Ni2Al3 in P-3m1, ruthenium replacing nickel by RPBE (remark: not checked against measurements) -> formation energy relative to the most stable Ru site in the extreme Ni-rich limit, where a native defect has zero formation energy 0.65 eV, formation energy relative to the most stable Ru site in the extreme Al-rich limit, where a native defect has zero formation energy 0.00 eV, defect formation energy relative to the lowest-energy Ru site, with chemical potentials halfway between their extremes 0.20 eV
Al3Zr (zirconium trialuminide) in I4/mmm, ruthenium replacing aluminum, Al site (4e) in the ZrAl3-type structure by GGA-PBEsol (remark: not checked against measurements) -> formation energy relative to the most stable Ru site in the extreme Al-rich limit, where a native defect has zero formation energy 1.89 eV, formation energy relative to the most stable Ru site in the extreme Zr-rich limit, where a native defect has zero formation energy 0.37 eV, defect formation energy relative to the lowest-energy Ru site, with chemical potentials halfway between their extremes 0.37 eV
Al3Nb (niobium trialuminide) in I4/mmm, ruthenium replacing aluminum, 2b sublattice of Al, Strukturbericht D0_22 by RPBE (remark: not checked against measurements) -> formation energy relative to the most stable Ru site in the extreme Al-rich limit, where a native defect has zero formation energy 3.65 eV, formation energy relative to the most stable Ru site in the extreme Nb-rich limit, where a native defect has zero formation energy 0.60 eV, defect formation energy relative to the lowest-energy Ru site, with chemical potentials halfway between their extremes 1.74 eV